Simulation summary

Q: What does r2SCAN give for MoIrCu2Al2 (Fmm2)?
A: The enthalpy of formation is -0.1 eV per atom.

Task: estimate the HSE06 result for hemusite (MoSnCu6S8) (P = 8 GPa).
Answer: electron effective mass 2.31 m0

Task: estimate the PBEsol result for PbBa2Si2O7 (I4/mmm) (P = 10 GPa).
Answer: electron effective mass 1.18 m0

Task: estimate the r2SCAN result for SrZn5Se6 (C2/m).
Answer: electron effective mass 0.52 m0

Q: What does PBEsol give for HgMn2MgSTe3 (Pm) (remark: not the ground state)?
A: The enthalpy of formation is -0.2 eV per atom.

Task: estimate the HSE06 result for ScHgCuTe3 (Cm).
Answer: theoretical min. direct gap 1.602 eV

Task: estimate the OFR2 result for AuAsS4 (C2/c).
Answer: electron effective mass 1.07 m0

Q: What does PBEsol give for Ni7Mn (R-3m)?
A: The volumetric mass density is 9.138 g/cm^3, the average nearest-neighbor distance is 2.461 angstrom, the cell length a is 4.930 angstrom, the c lattice constant is 24.13 angstrom and the avg. NN distance at the Ni site (12 neighbors) is 2.464 angstrom.

Q: What does PBEsol give for Ba4AsS3 (Pm-3m) ((111) biaxial strain, ε = +1.2%)?
A: The D(E) averaged from about 0.2 eV below to about 0.2 eV above EF is 0.522 states/eV per atom, the strain energy is 1.729 meV per atom and the average in-plane stress (σxx + σyy)/2 (tensile > 0) is 0.732 GPa.

Task: estimate the r2SCAN result for Mg3CdS3Se (Pmm2).
Answer: volume per atom 24 Å^3/atom

Task: estimate the PBEsol result for Hf4WN4 (I4/m).
Answer: D(E) averaged from about 0.2 eV below to about 0.2 eV above EF 0.186 states/eV per atom

Q: What does MS-B86bl give for Bi4In2CuAu (P3m1) (remark: doubtful: it includes the strain energy of another functional's geometry)?
A: The enthalpy of formation is 0.0 eV per atom.

Q: What does r2SCAN+D3(BJ) give for Al7Mo6 (R-3m) (+2% uniaxial deformation along [0001], cell otherwise fixed)?
A: The D(E) averaged from about 0.4 eV below to about 0.4 eV above EF is 0.544 states/eV per atom, the strain energy is 6.705 meV per atom and the uniaxial stress σ (positive in tension) is 7.301 GPa.

Task: estimate the r2SCAN result for Nb2WV2 (R-3m) (cell parameters taken from V2WMn2).
Answer: average nearest-neighbor distance 2.486 angstrom and avg. NN distance at the Nb site (8 neighbors) 2.543 angstrom

Task: estimate the HSE06 result for SnZrCa2O6 (Pmm2) (cell parameters taken from Pb2ZrSnO6).
Answer: electron effective mass 0.41 m0

Q: What does r2SCAN give for MoMg2O5 (C2)?
A: The volume per atom is 12 Å^3/atom.

Q: What does HSE06 give for CrBaO4 (I4_1/a) (P = 5 GPa)?
A: The relative change in volume ΔV/V0 is -6.488 %.

Q: What does HSE06 give for Rh3NbB (Pm-3m)?
A: The theoretical electronic band gap is 0.0 eV.

Task: estimate the PBEsol result for Ba2BiTaO6 (Amm2).
Answer: volume per atom 17 Å^3/atom

Q: What does PBEsol give for brannerite-type V2ZnO6?
A: The harmonic average of the effective mass of holes over crystal directions is 1.231 m0.

Task: estimate the r2SCAN result for delta-WN (P-6m2) (uniaxial strain ∥ [0001]: +4.5%).
Answer: D(E) averaged from about 0.2 eV below to about 0.2 eV above EF 0.527 states/eV per atom, mean Fermi speed 7.140 10⁵ m/s, strain energy 30.99 meV per atom and uniaxial stress σ (positive in tension) 23.31 GPa

Task: estimate the PET-OMAD-S (machine-learned potential) result for Ca2Pd3AgGa4 (P-4m2).
Answer: elastic stiffness constant C44 27.38 GPa, Poisson's ratio (Hill) 0.402, longitudinal sound velocity vl (polycrystalline) 3.982 km/s, speed of sound (shear waves, polycrystal) 1.616 km/s and Debye temperature (elastic) 204.9 K

Task: estimate the r2SCAN+D3(BJ) result for NbSe2 (P6_3/mmc).
Answer: D(E) averaged from about 0.4 eV below to about 0.4 eV above EF 0.606 states/eV per atom

Q: What does rev-vdW-DF2 give for Mo2CrO8 (P-3m1)?
A: The enthalpy of formation is -2.0 eV per atom.